Calculated properties

According to RPBE//r2SCAN+rVV10, the reaction C6H9* + H2 → BuCCH + H* at a full inhibitor layer of 1-hexyne (bound by BuCCH → C6H9* + ½ H2; 6.1 per nm²) on bare Cu(111) (1.48 nm² cell) (remark: r2SCAN+rVV10 missed its lab check on layers' densities and losses) has a reaction energy with the products still adsorbed, referenced to the separated reactants of 0.34 eV, a ΔEr for non-interacting reactants going to non-interacting products of -0.51 eV, a net reaction energy with reactants and products at infinite separation and the surface annealed of -0.77 eV and an energy of desorption of the volatile product of -0.84 eV. According to RPBE//r2SCAN+rVV10, the reaction N-H* + Hf(OtBu)4 → N-Hf(OtBu)3* + tBuOH (Hf(OtBu)4 = tetrakis(tert-butoxo)hafnium) on NH-terminated TiN(111) (a full NH monolayer on the sites of the next N layer) (1.47 nm² cell) (remark: not checked against measurements; the gaseous product is hardly bound there) has a reaction energy with the products still adsorbed, referenced to the separated reactants of 3.17 eV. According to transition-state theory on optB88-vdW//r2SCAN+rVV10, tris(cyclopentadienyl)lanthanum adsorbed on a full inhibitor layer of butanethiol (bound by BuSH → C4H9S* + ½ H2; 6.1 per nm²), less one molecule per cell, on clean tungsten (110) surface (1.48 nm² cell) (remark: not checked against measurements; the reference layer relaxed to a lower form; with estimated vibrations) has an activation energy of non-dissociative desorption at 250 °C (Arrhenius) of 0.91 eV, a log10[k_des,mol (s⁻¹)] at 150 °C of 6.7, a log10[k_des,mol (s⁻¹)] at 250 °C of 8.8 and a log10[k_des,mol (s⁻¹)] at 350 °C of 10.2. At the transition-state theory on rev-vdW-DF2//r2SCAN+rVV10 level, the reaction GaCl3 → GaCl2* + Cl* at a full inhibitor layer of aniline (bound by aniline + OH* → C6H6N* + H2O; 4.2 per nm²) on a-HfO₂ slab with 6.7 surface OH per nm² (1.19 nm² cell, gas at 10 Pa) (remark: not checked against measurements; from a constrained structure, not a true saddle; one patch of a glass that a learned potential made; the constraint may raise the top; the product can fall back, so it assumes a further step that takes 1 s; with estimated vibrations) shows a log₁₀ of the net reaction rate per surface site (s⁻¹) at 150 °C, side reactions ignored of -14.8, a log₁₀ of the net reaction rate per surface site (s⁻¹) at 250 °C, side reactions ignored of -14.6 and a log₁₀ of the net reaction rate per surface site (s⁻¹) at 350 °C, side reactions ignored of -14.4. According to transition-state theory on r2SCAN+rVV10, the reaction [C4H9S]* + MoO2Cl2 → Cl* + [C4H9S]MoO2Cl at a full inhibitor layer of butanethiol (bound by BuSH → C4H9S* + ½ H2; 5.7 per nm²) on Ru(0001), with a quarter layer of O in hcp hollows (2×2) (1.76 nm² cell, gas at 10 Pa) (remark: not checked against measurements; from a constrained structure, not a true saddle; the top may be a constrained point on the way into the layer; with estimated vibrations) has a log₁₀ of the net reaction rate per surface site (s⁻¹) at 250 °C, side reactions ignored of -15.2, a log₁₀ of the net reaction rate per surface site (s⁻¹) at 400 °C, side reactions ignored of -11.7 and a log₁₀ of the net reaction rate per surface site (s⁻¹) at 550 °C, side reactions ignored of -9.5. At the transition-state theory on rev-vdW-DF2//r2SCAN+rVV10 level, dicarbonyl(cyclopentadienyl)(ethyl)ruthenium adsorbed on a full inhibitor layer of bis(dimethylamino)dimethylsilane (bound by SiMe2(NMe2)2 + H* → SiC4H12N* + C2H7N; 2.1 per nm²), less one molecule per cell, on a-SiO₂ slab with 4.1 surface OH per nm² (1.45 nm² cell, gas at 10 Pa) (remark: not checked against measurements; one patch of a glass that a learned potential made; the reference layer relaxed to a lower form; the slab has a lower form; with estimated vibrations) shows a log10 θeq of the intact molecule at 250 °C, neglecting reactions of -8.0. According to optB88-vdW//r2SCAN+rVV10, the reaction Ru(tmm)(CO)3 → Ru(tmm)(CO)2* + CO* (Ru(tmm)(CO)3 = tricarbonyl(trimethylenemethane)ruthenium) at a full inhibitor layer of butanethiol (bound by BuSH → C4H9S* + ½ H2; 5.0 per nm²) on Mo(110), with half a layer of O in threefold hollows (2×1) (1.82 nm² cell) (remark: not checked against measurements; a higher saddle may lie on the way) has a transition-state energy relative to the separated reactants of 2.45 eV, an Ea from the adsorbed state of 3.19 eV and a transition-state destabilization by the inhibitor (positive if raised), inhibited minus uninhibited surface at their respective best sites of 2.86 eV. At the transition-state theory on optB88-vdW//r2SCAN+rVV10 level, the reaction O-H* + MoF6 → O-MoF5* + HF at a full inhibitor layer of acetic acid (bound by AcOH + OH* → C2H3O2* + H2O; 5.4 per nm²) on amorphous Al2O3 with 7.2 OH per nm² (1.11 nm² cell, gas at 10 Pa) (remark: not checked against measurements; from a constrained structure, not a true saddle; its electronic state is in doubt; one patch of a glass that a learned potential made; the constraint may raise the top; the inhibitors move aside, over an unknown barrier; the reference layer relaxed to a lower form; the slab has a lower form; the true top may be higher; with estimated vibrations) shows a log10 of the reactive sticking coefficient at 400 °C of -22.5. According to HSE06-D3(BJ)//r2SCAN+rVV10, the reaction Ru(chd)(CO)2* + H2 → RuH(CO)2(chd·H)* (and then RuC8H10O2 leaves to the gas) on β-Si3N4(0001) with 6.0 OH and 6.0 NH per nm², carrying the product of Ru(chd)(CO)3 → Ru(chd)(CO)2* + CO (1.50 nm² cell) (remark: not checked against measurements; a higher saddle may lie on the way; a lower path may exist; an unconfirmed saddle; the adsorbed and transition states count from slightly different forms of the surface; the reference surface relaxed to a lower form; the saddle may be that of another motion; the slab has a lower form) has an Ea from the adsorbed state of 0.84 eV and a largest step barrier relative to a minimum on the path of 1.09 eV.